According to r2SCAN+rVV10, Ag$_6$(TeO$_6$)(O$_2$) (P$\bar{1}$, No. 2) has a shear modulus G of 27 GPa and a Young's modulus E of 70 GPa. At the r2SCAN+rVV10 level, Ca$_2$SiSe$_4$ (Pnma, No. 62) shows a shear modulus G of 17 GPa and a Young's modulus E of 44 GPa. According to r2SCAN meta-GGA, Fe4Ni15Ge (P4/mmm) has a shear modulus G of 103 GPa and a Young's modulus E of 266 GPa. According to r2SCAN meta-GGA, CoOs3 (Pm-3m) has a shear modulus G of 239 GPa and a Young's modulus E of 594 GPa. At the r2SCAN meta-GGA level, K$_2$Ca$_4$Si$_8$O$_{21}$ (P$\bar{1}$, No. 2) shows a shear modulus G of 41 GPa and a Young's modulus E of 104 GPa. At the r2SCAN+rVV10 level, AgSbTe (C2/m, No. 12) shows a shear modulus G of 16 GPa and a Young's modulus E of 41 GPa. At the r2SCAN+U level, O3-NaTiO2 (R-3m) shows a shear modulus G of 72 GPa and a Young's modulus E of 179 GPa. At the r2SCAN+rVV10 level, La$_4$Pt$_2$Bi (I$\bar{4}$2d, No. 122) shows a shear modulus G of 15 GPa and a Young's modulus E of 39 GPa. At the r2SCAN+rVV10 level, ordered Hg$_{0.25}$Zn$_{0.75}$Te (P$\bar{4}$3m, No. 215) shows a shear modulus G of 21 GPa and a Young's modulus E of 55 GPa. According to r2SCAN meta-GGA, Sm2Rh3Ge (R-3m) has a shear modulus G of 50 GPa and a Young's modulus E of 135 GPa. At the r2SCAN meta-GGA level, Zr$_4$C$_3$O (C2/m, No. 12) shows a shear modulus G of 162 GPa and a Young's modulus E of 392 GPa. At the r2SCAN meta-GGA level, Hf4ZrC4 (I4/m) shows a shear modulus G of 153 GPa and a Young's modulus E of 366 GPa.